## BaSrZr2O6 (Amm2, #38), +1% [001] uniaxial strain
PBEsol results
electron band mass: 0.53 m₀